DFT results

HSE06 ΔSCF on r²SCAN+rVV10 geometries run on α-cristobalite SiO2(101) with 4.9 OCH3 per nm², surface O atom (bonded to Si, and to In of the adsorbate; 1.2 Å below the adsorbate-free surface's top heavy atom) beside reacted InMe3 (split into C2H6In (on O) and C2H6 (with CH3 from the slab, with no bond to the surface)), coverage 0.61 per nm² (remark: its lab check passed, but had no case like this; other products may be lower) finished: O 1s binding energy (referenced to the vacuum level of the adsorbate-free surface, calibrated to one measured line) = 534.95 eV, O 1s BE shift from the substrate signal = -1.85 eV
HSE06 ΔSCF on r²SCAN+rVV10 geometries run on OH-terminated bixbyite Y₂O₃(111) with a bridging OH density of 3.1 nm⁻², surface O atom (bonded to Y, and to Ti of the adsorbate; 0.7 Å above the adsorbate-free surface's top heavy atom) beside the adsorbed product of the step O-H* + Ti(NMe2)4 → O-Ti(NMe2)3* + HNMe2, adsorbed at an areal density of 0.52/nm² (remark: its lab check passed, but had no case like this; the product may have lower forms) finished: O 1s binding energy (referenced to the vacuum level of the adsorbate-free surface, calibrated to one measured line) = 534.03 eV, O 1s BE shift from the substrate signal = 1.22 eV
HSE06 ΔSCF on r²SCAN+rVV10 geometries run on monoclinic HfO₂(001) hydroxylated to 7.6 bridged OH groups/nm², surface O atom (bonded to 2 Hf, and to Al of the adsorbate; 0.6 Å below the adsorbate-free surface's top heavy atom) beside the adsorbed product of the step O-H* + AlCl3 → O-AlCl2* + HCl, adsorbed at an areal density of 0.95/nm² (remark: its lab check passed, but had no case like this; the product may have lower forms) finished: O 1s binding energy (referenced to the vacuum level of the adsorbate-free surface, calibrated to one measured line) = 535.30 eV, O 1s BE shift from the substrate signal = -0.01 eV
r²SCAN ΔSCF on r²SCAN+rVV10 geometries run on clean Ir(111), O atom (bonded to C and Ti) of intact adsorbed Ti(OiPr)4, adsorbed at an areal density of 0.63/nm² (remark: its lab check passed, but had no case like this; a charge-transfer final state, so the main line may lie higher) finished: EB(O 1s) (EF = 0, calibrated to one experimental line) = 531.36 eV
r²SCAN ΔSCF on r²SCAN+rVV10 geometries run on hydroxyl-covered (0001) face of alpha-Al₂O₃ bearing 15.3 bridged OH groups per square nanometre, O atom (in C4H10O2Si; bonded to C and Si; accepting an H bond from O; one of 2 alike) of the adsorbed product of the step O-H* + O-Si(OEt)3* → (O)2Si(OEt)2* + EtOH (earlier: Si(OEt)4 binds at O-H and loses OEt as EtOH), adsorbed at an areal density of 0.73/nm² (remark: its lab check passed, but had no case like this; the product may have lower forms) finished: O 1s binding energy (referenced to the vacuum level of the adsorbate-free surface, calibrated to one measured line) = 536.65 eV, O 1s BE shift from the substrate signal = 2.41 eV, O 1s BE shift from the substrate line (initial-state part only) = 1.79 eV, final-state contribution to the O 1s core-level shift relative to the substrate peak = 0.62 eV
PBEsol ΔSCF on r²SCAN+rVV10 geometries run on hydroxylated hexagonal La₂O₃(0001) surface at a coverage of 10.0 OH nm⁻², surface O atom (bonded to 3 La, and to Al of the adsorbate; 0.7 Å below the adsorbate-free surface's top heavy atom) beside the adsorbed product of the step O-H* + AlMe2(OiPr) → O-AlMe(OiPr)* + CH4, adsorbed at an areal density of 0.83/nm² (remark: its lab check passed, but had no case like this; one of several forms of this termination; the surface is metastable, as it has a lower form; the product may have lower forms; a little less sure, as it converged slowly) finished: O 1s binding energy (referenced to the vacuum level of the adsorbate-free surface, calibrated to one measured line) = 532.98 eV
r²SCAN ΔSCF run on TiN(001)/amorphous ZrO₂/TiN(001) with an excess of 5.2 O atoms nm⁻², O atom (bonded to 1 H at 0.98 Å, 1 Ti at 2.18 Å and 2 Zr at 2.32 to 2.50 Å; bonded to the added H; 2.0 Å into the amorphous ZrO2 from the electrode's outer plane) at interstitial H (2.0 Å into the amorphous ZrO2 from the electrode's outer plane) in a stack (remark: atoms' shifts narrowly missed their lab check; one small model of the interface; the oxide's binding energies are probably too high) finished: O 1s core-electron binding energy (CEBE) from the Fermi level, with one-line calibration to experiment = 531.78 eV
PBEsol ΔSCF on r²SCAN+rVV10 geometries run on pristine TiN(100), O atom (in OH; bonded to H, and to Ti of the surface) of the adsorbed product of the step H2O → OH* + H* (H2O dissociates at a bond to H), adsorbed at an areal density of 0.86/nm² (remark: its lab check passed, but had no case like this; the product may have lower forms) finished: EB(O 1s) (EF = 0, calibrated to one experimental line) = 530.66 eV
PBEsol ΔSCF on r²SCAN+rVV10 geometries run on clean (-111)-oriented monoclinic ZrO₂ surface, surface O atom (bonded to 2 Zr, and to C of the adsorbate; level with the adsorbate-free surface's top heavy atom) beside intact adsorbed acetone, adsorbed at an areal density of 0.75/nm² (remark: its lab check passed, but had no case like this; a bond of the surface opens) finished: O 1s binding energy (referenced to the vacuum level of the adsorbate-free surface, calibrated to one measured line) = 536.41 eV, O 1s BE shift from the substrate signal = 1.07 eV
r²SCAN ΔSCF on r²SCAN+rVV10 geometries run on NH₂- and NH-covered beta-phase Si₃N₄(0001) (6.0 and 6.0 per nm², respectively), O atom (in C2CoNO3; bonded to C; one of 2 alike) of the adsorbed product of the step Co(CO)3(NO) → Co(CO)2(NO)* + CO, adsorbed at an areal density of 0.67/nm² (remark: its lab check passed, but had no case like this; the product may have lower forms; less sure, as electrons probably drifted into a level that the hole pulls down) finished: O 1s binding energy (referenced to the vacuum level of the adsorbate-free surface, calibrated to one measured line) = 537.29 eV
HSE06 ΔSCF on r²SCAN+rVV10 geometries run on bare β-Ga₂O₃ (010) surface, surface O atom (bonded to Ga, and to Si of the adsorbate; 1.2 Å above the adsorbate-free surface's top heavy atom) beside reacted Si2Cl6 (split into Cl4Si2 (on O) and 2 × Cl (on Ga)), adsorbed at an areal density of 0.73/nm² (remark: its lab check passed, but had no case like this; the surface is metastable, as it has a lower form; other products may be lower) finished: O 1s binding energy (referenced to the vacuum level of the adsorbate-free surface, calibrated to one measured line) = 536.47 eV, O 1s BE shift from the substrate signal = 0.18 eV
PBEsol ΔSCF on r²SCAN+rVV10 geometries run on hydroxylated rutile SnO₂(110) (OH_t 4.7 nm⁻², OH_br 4.7 nm⁻²), O atom (in C2F3O2; bonded to C, and to Sn of the surface) of the adsorbed product of the step OH* + CF3COOH → O2CCF3* + H2O, adsorbed at an areal density of 0.78/nm² (remark: its lab check passed, but had no case like this; the product may have lower forms) finished: O 1s binding energy (referenced to the vacuum level of the adsorbate-free surface, calibrated to one measured line) = 537.46 eV, O 1s BE shift from the substrate signal = 1.52 eV
r²SCAN ΔSCF on r²SCAN+rVV10 geometries run on OH–Si(111) with 100% coverage of the atop sites, O atom (in Cl2MoO2; bonded to Mo, and to 2 Si of the surface) of reacted MoO2Cl2 (split into Cl2MoO (on O) and O (on Si)), adsorbed at an areal density of 0.87/nm² (remark: its lab check passed, but had no case like this; an idealized termination; other products may be lower) finished: O 1s binding energy (referenced to the vacuum level of the adsorbate-free surface, calibrated to one measured line) = 536.09 eV
HSE06 ΔSCF on r²SCAN+rVV10 geometries run on amorphous InGaZnO₄ with a surface OH density of 6.9 nm⁻², surface O atom (bonded to Ga, Zn and In, and to Hf of the adsorbate; 1.9 Å below the adsorbate-free surface's top heavy atom) beside the adsorbed product of the step O-HfCl3* + H2O → O-HfCl2(OH)* + HCl (earlier: HfCl4 binds at O-H and loses Cl as HCl), adsorbed at an areal density of 0.86/nm² (remark: its lab check passed, but had no case like this; one small patch, and a learned potential made the glass; the surface is metastable, as it has a lower form; the product may have lower forms) finished: O 1s binding energy (referenced to the vacuum level of the adsorbate-free surface, calibrated to one measured line) = 534.85 eV, O 1s BE shift from the substrate signal = 0.32 eV
HSE06 ΔSCF on r²SCAN+rVV10 geometries run on surface-hydroxylated anatase TiO₂(001) (4.7 OH_t/nm²), surface O atom (bonded to H and 2 Ti, and to Ti of the adsorbate; donating an H bond to O; 1.2 Å below the adsorbate-free surface's top heavy atom) beside the adsorbed product of the step O-H* + Ti(OEt)4 → O-Ti(OEt)3* + EtOH, adsorbed at an areal density of 0.78/nm² (remark: its lab check passed, but had no case like this; the real surface's full reconstruction is left out; the product may have lower forms) finished: O 1s binding energy (referenced to the vacuum level of the adsorbate-free surface, calibrated to one measured line) = 537.16 eV, O 1s BE shift from the substrate signal = 1.40 eV
r²SCAN ΔSCF on r²SCAN+rVV10 geometries run on clean Pd(111), O atom (bonded to C, and to Pd of the surface; accepting an H bond from O) of intact adsorbed hexafluoroacetylacetone (enol), adsorbed at an areal density of 0.95/nm² (remark: its lab check passed, but had no case like this) finished: EB(O 1s) (EF = 0, calibrated to one experimental line) = 530.26 eV